First-principles data

tetragonal Ir2Si2Sr (I4/mmm), (100) face, 16.4 Å film; HSE12 (remark: doubtful: it includes the strain energy of another functional's geometry); surface energy γ: 1.84 J m-2
hexagonal Al2Pt3Zr (P63/mmc), Ni incorporated on the Al sublattice, 1 in 12; optPBE-vdW (remark: doubtful); ΔE_sub: 1.35 eV
Pt2AuCu9 (P4/mmm), neutral Cu vacancy (site 2 of 4), 48-atom cell; r²SCAN+SOC; density of states within about 0.4 eV of the Fermi energy: 0.352 states/eV per atom
trigonal Ga2Pd2YZn (P-3m1); DFT (PBEsol); density of states within about 0.2 eV of the Fermi energy: 0.429 states/eV per atom
trigonal AlIn4N6Sc (P3m1); optB88-vdW; theoretical width of the largest electronic gap close to EF: 0.602 eV; theoretical energy gap between occupied and unoccupied states: 0.602 eV
HfSnS2Te2 (P3m1); DFT-LDA; density of states within about 0.4 eV of the Fermi energy: 0.360 states/eV per atom
tetragonal Al3NiRh2 (P4/mmm); HSE06 hybrid DFT; density of states within about 0.4 eV of the Fermi energy: 0.268 states/eV per atom
monoclinic AsCdSbSn (Cc), (010) face, 9.0 Å film; r2SCAN meta-GGA; average nearest-neighbor distance: 2.659 Å; slab thickness between the outermost nuclei: 7.556 Å; min. internuclear distance: 2.524 Å
orthorhombic Br5Pb2Rb (Fmmm), Ga incorporated on the Pb sublattice, 1 in 8; r²SCAN+rVV10; total spin moment ms of the cell: 1 μ_B; highest spin magnetic moment among all atomic sites: 0.331 μ_B
trigonal AgInNi2 (P-3m1), (10-10) face, 14.6 Å film; r2SCAN meta-GGA; work function Φ: 4.17 eV
ZrS (P4/nmm), Cr substituting for Zr, 1 in 16; DFT (PBEsol); density of states within about 0.4 eV of the Fermi energy: 0.589 states/eV per atom; degree of spin polarisation around EF: -0.19 %; total spin moment ms of the cell: 3.418 μ_B; highest spin magnetic moment among all atomic sites: 3.109 μ_B
orthorhombic AuIn3La (Fmm2); DFT (PBEsol); density of states within about 0.4 eV of the Fermi energy: 0.330 states/eV per atom; shear modulus (VRH average): 30.28 GPa; Young's modulus E in the Hill approximation: 79.92 GPa; ν_VRH: 0.320; longitudinal sound velocity vl (polycrystalline): 3.538 km s⁻¹; polycrystalline transverse sound velocity: 1.821 km s⁻¹
Hf2Si (I4/mcm), Pd substituting for Si, 25% Pd; rMS-RPBEl; density of states within about 0.4 eV of the Fermi energy: 0.705 states/eV per atom
hexagonal Ga3Mg10Zn3 (P-62m); DFT (PBEsol); density of states within about 0.4 eV of the Fermi energy: 0.363 states/eV per atom
Ca2Cu4SiGe (P-3m1), Pd substituting for Cu (next to 3 Cu and 3 Si), 1 in 16; MACE-MPA-0 (machine-learned potential); ΔE_sub: -0.91 eV
monoclinic C6CrNb4Zr (P2/m); r²SCAN+rVV10 (remark: not the ground state); density of states within about 0.4 eV of the Fermi energy: 0.317 states/eV per atom; degree of spin polarisation around EF: 12.19 %; highest spin magnetic moment among all atomic sites: 2.424 μ_B
tetragonal BaCu2O2 (I41/amd), Sr incorporated on the Ba sublattice, 1 in 6; HSE06 hybrid DFT; ΔE_sub: -0.05 eV
monoclinic AlN2Sc (Pm), neutral Al vacancy defect (site 1 of 4), 32-atom cell; OFR2 (remark: doubtful: the moment doesn't fit the electron count, so bands are partly filled on this k-mesh); theoretical width of the largest electronic gap close to EF: 1.762 eV; theoretical energy gap between occupied and unoccupied states: 0.000 eV
rhombohedral Cd7STe6 (R3m), neutral Te vacancy defect (site 3 of 6), 42-atom cell; DFT-LDA; theoretical width of the largest electronic gap close to EF: 0.316 eV; theoretical energy gap between occupied and unoccupied states: 0.316 eV
TlGeI3 (Pnma), (010) surface, 6.5 Å film; r2SCAN meta-GGA; ionization potential (IP): 6.02 eV
orthorhombic AlIrMo5Ru (Pmm2), neutral Mo vacancy defect (site 1 of 3), 32-atom cell, from the pure elements; DFT (PBEsol); defect formation enthalpy ΔHf: 2.98 eV
La2ZnPtO6 (R-3), neutral La vacancy, 30-atom cell; DFT-LDA (remark: doubtful: the moment doesn't fit the electron count, so bands are partly filled on this k-mesh); total spin moment ms of the cell: 2.155 μ_B; highest spin magnetic moment among all atomic sites: 0.519 μ_B
monoclinic FN5Y6 (C2/m), (010) face, 10.3 Å film; HSE06 hybrid DFT (remark: doubtful: it includes the strain energy of another functional's geometry); surface energy γ: 2.49 J m-2
rhombohedral AlBi2FeO6 (R-3), neutral Al on the Fe site, 40-atom cell; r2SCAN meta-GGA (remark: not the ground state); mean radial shift ⟨Δr⟩ of the defect's first neighbours (negative if inward): -0.147 Å; maximum atomic displacement in the host lattice: 0.478 Å
tetragonal AsBiCa4O (I4mm), F incorporated on the O sublattice, 1 in 5; DFT (PBEsol); ΔE_sub: 0.92 eV
orthorhombic InTi2 (Cmcm); HSEsol; density of states within about 0.2 eV of the Fermi energy: 0.523 states/eV per atom
Nb2CrRu3 (R-3m); PET-OMat-S (machine-learned potential); enthalpy of formation: -0.07 eV atom⁻¹
monoclinic As2BIn3Sb2 (Cm), (010) face, 8.4 Å film; HSE06 hybrid DFT; ionization potential (IP): 5.07 eV
HgGeSe (P3m1); DFT (PBEsol); lattice parameter a: 3.832 Å; lattice parameter c: 5.497 Å
monoclinic Pt2S2SeTe (Cm), Cr incorporated on the Pt sublattice (next to 1 S, 2 Se and 3 Te), 1 in 12; PET-OMat-S (machine-learned potential) (remark: doubtful: it includes the strain energy of another functional's geometry); ΔE_sub: 0.30 eV
orthorhombic Ag2Nb3Se6Te (Amm2), (010) face, 10.2 Å film; DFT (PBEsol) (remark: doubtful); density of states within about 0.2 eV of the Fermi energy: 0.289 states/eV per atom
triclinic AlGa6InP8 (P1), neutral Al on the Ga site (site 5 of 6), 32-atom cell; HSE06 hybrid DFT; theoretical width of the largest electronic gap close to EF: 1.315 eV; theoretical energy gap between occupied and unoccupied states: 1.315 eV